DFT results

crystal; space group; method; εs
YAgTe2; P2/m; r2SCAN; 16.1